compound  case  functional  remark  result
SiO<sub>2</sub>(101) surface (α-cristobalite) bearing 4.9 OH/nm² as single silanols  reaction O-AlMe2* + NH3 → O-AlMe(NH2)* + CH4 (co-reactant's ligand exchange; following O-H* + AlMe3 → O-AlMe2* + CH4; the grafted Al is bonded to one O and one OH of the surface), 1.63 nm² cell  transition-state theory on ωB97M-V//r2SCAN+rVV10  r2SCAN+rVV10 missed its lab check on barriers  log10 of the rate of crossing the barrier in s⁻¹ (from the gas at 1 Torr, per free site, 300 °C) 1.6; log10 of the rate of crossing the barrier in s⁻¹ (from the gas at 1 Torr, per free site, 400 °C) 1.7; log10 of the rate constant of crossing the barrier in s⁻¹ (from the adsorbed state, 100 °C) -1.3; log10 of the rate constant of crossing the barrier in s⁻¹ (from the adsorbed state, 200 °C) 1.4; log10 of the rate constant of crossing the barrier in s⁻¹ (from the adsorbed state, 300 °C) 3.1; log10 of the rate constant of crossing the barrier in s⁻¹ (from the adsorbed state, 400 °C) 4.3
non-crystalline InGaZnO<sub>4</sub>  Ga atom (bonded to 5 O; to 6 O without the defect; 2.26 Å from the defect) at an O vacancy holding two H (charge +2; as one H on metal and a hydroxyl; the missing O was bonded to 2 In, 1 Ga and 1 Zn; nearest metals In at 2.0 Å, Zn at 2.1 Å, Ga at 2.3 Å, In at 2.8 Å and Zn at 3.2 Å)  HSE06 on r2SCAN geometries  such values missed their lab check; a learned potential made the glass  quadrupole coupling C_Q of ⁷¹Ga 19.5 MHz